LDA gives a neutral Sb-on-Te antisite in Sb4Te2S [R-3m] (28-atom cell, from the pure elements) (remark: doubtful: it includes the strain energy of another functional's geometry) an E$_{form}$ of 0.40 eV.
SG4 predicts that Sb2STe2 [P2/m] (remark: doubtful: it includes the strain energy of another functional's geometry) has an enthalpy of formation of -0.12 eV atom⁻¹.
HISS gives the ordered Mg$_{0.5}$Zn$_{0.5}$Te (0 1 0) surface [Pna2$_{1}$] (4.4 Å thick film) a calculated band gap of 4.02 eV.
GGA-PBEsol gives U$_{3}$Fe$_{2}$PtGa$_{3}$ [P3] a density of states within about 0.4 eV of the Fermi energy of 1.603 states/eV per atom, a spin polarisation near the Fermi level of 36.65 % and a largest on-site spin moment of 1.039 μ_B.
r²SCAN predicts that Hg substituting for In in La2InGe2 [P4/mbm] (1 in 6) has a cell parameter a of 7.736 Å, a cell length c of 4.429 Å, an avg. dopant–NN distance (4 neighbors) of 3.141 Å and a change in cell volume per atom of 0.069 %.
GGA-PBEsol predicts that In substituting for Zn (next to 8 Hf, 1 Pt and 5 Zn) in Hf$_{5}$PtZn$_{4}$ [P4/mmm] (1 of 16 replaced) has an energy of substitution of 0.52 eV.
GGA-PBEsol predicts that a neutral Sb vacancy in Sr2SbSnAs [P-1] (30-atom cell, from the pure elements) has an E$_{form}$ of 1.36 eV.
r²SCAN gives V substituting for Ti (14-fold site) in HfTi4N [P-1] (1 in 24) a density of states within about 0.4 eV of the Fermi energy of 0.841 states/eV per atom.
HSE06 predicts that the SrPdAl$_{3}$ (1 0 0) surface [I4mm] (6.5 Å thick film) (remark: doubtful) has a WF of 3.43 eV.
rev-vdW-DF2 gives MnPt2O6 [P-31m] an atomic volume of 11.5 Å³ per atom.
r²SCAN gives Pb substituting for Al in AgZn$_{2}$AlO$_{4}$ [I$\bar{4}$2m] (1 of 4 replaced) a cell parameter a of 4.820 Å, a cell length c of 8.742 Å, an avg. dopant–NN distance (4 neighbors) of 2.161 Å and a change in cell volume per atom of 4.777 %.
r2SCAN+D3(BJ)-ATM predicts that the (10-10) surface of Mg3RhCu2 [P-3m1] (11.4 Å film) has a surface formation energy of 1.51 J/m^2.
GGA-PBEsol predicts that a neutral Sn-site vacancy (site 5 of 7) in ordered Sn$_{0.5}$Ge$_{0.5}$ [R3m] (Ge-rich environment, 42 atoms per supercell) has an E$_{form}$ of 0.91 eV.
SevenNet-0 (machine-learned potential) predicts that neutral interstitial O in ordered Sn$_{0.4}$Ge$_{0.6}$ [Cm] (Sn-rich environment, 30 atoms per supercell) has an E$_{form}$ of -1.78 eV.
EV93 gives As substituting for Al in MnAl (manganese aluminum) [Pm$\bar{3}$m] (1 of 16 replaced) a density of states within about 0.4 eV of the Fermi energy of 0.832 states/eV per atom, a spin polarisation near the Fermi level of -28.50 % and a largest on-site spin moment of 2.910 μ_B.
r2SCAN+D3(BJ)-ATM gives I substituting for S (site 1 of 3) in wurtzite-stannite CZSiS (3.12% I doping) a total magnetization of the cell of 1 μ_B and a largest on-site spin moment of 0.208 μ_B.